First-principles data

With LDA, we obtain for ScInGa2O6 [P-3m1] (1 + 1 superlattice) a formation enthalpy of -2.60 eV atom⁻¹.
Calculations on Hg4TeSSe2 [P3m1] (superlattice period 2 + 2) with PBEsol yield a formation enthalpy of -0.15 eV atom⁻¹.
With MACE-MPA-0 (machine-learned potential), we obtain for AgAuCu2Sn2 [I4mm] (1 + 1 superlattice) a formation enthalpy of -0.02 eV atom⁻¹.
With SevenNet-0 (machine-learned potential), we obtain for NbTaAsP [Imm2] (superlattice period 1 + 1) a formation enthalpy of -0.74 eV atom⁻¹.